formula & symmetry & system & method & remark & result \\
\hline
tetragonal CuMoNb$_2$ & P4/mmm, #123 & - & BEEF-vdW & - & DOS near E$_F$ (about ±0.4 eV) 0.773 states/eV per atom \\
orthorhombic Nb$_2$TaTe$_8$W & Imm2, #44 & - & rVV10 & - & DOS near E$_F$ (about ±0.4 eV) 0.676 states/eV per atom \\
tetragonal CCo$_2$NiSc & P4/mmm, #123 & point defect C$_\text{Ni}$[0], 30-atom cell & r²SCAN+rVV10 & - & DOS near E$_F$ (about ±0.4 eV) 0.591 states/eV per atom \\
trigonal La$_5$Sn$_6$Zn$_6$Zr & P3, #143 & far pair & SCAN+rVV10 & - & DOS near E$_F$ (about ±0.4 eV) 0.346 states/eV per atom \\
CoPdNi10 & Imm2 & neutral Pd-on-Ni antisite (site 6 of 7), 36-atom cell & r2SCAN meta-GGA & - & DOS near E$_F$ (about ±0.4 eV) 1.314 states/eV per atom; spin polarization near the Fermi level -77.60 %; total magnetic moment per cell 28.32 μB; largest local magnetic moment (spin contribution) 2.074 μB \\
tetragonal Ge$_3$HfLa$_2$Rh$_4$ & P$\bar{4}$m2, #115 & - & DFT (PBEsol) & - & DOS near E$_F$ (about ±0.4 eV) 0.584 states/eV per atom \\
La2Cu2O5 & Pbam & - & OFR2 & - & DOS near E$_F$ (about ±0.4 eV) 0.248 states/eV per atom \\
tetragonal B$_2$Ir$_5$Mg$_2$Ti & P4/mbm, #127 & point defect N$_\text{B}$, 1 in 8 & HSE06 hybrid DFT & - & DOS near E$_F$ (about ±0.4 eV) 0.120 states/eV per atom \\
trigonal PtSSe & P$\bar{3}$m1, #164 & - & DFT-LDA & - & DOS near E$_F$ (about ±0.4 eV) 0.225 states/eV per atom \\
hexagonal Ge$_3$Ti$_5$ & P6$_3$/mcm, #193 & - & r²SCAN+rVV10 & - & DOS near E$_F$ (about ±0.4 eV) 0.662 states/eV per atom \\
In2GaTe3 & P-3m1 & neutral Te-on-Ga antisite, 24-atom cell & LAK & doubtful & DOS near E$_F$ (about ±0.4 eV) 0.418 states/eV per atom \\
B2 YZn & Pm-3m & Li substituting for Zn, 1 in 16 & DFT (PBEsol) & - & DOS near E$_F$ (about ±0.4 eV) 0.925 states/eV per atom \\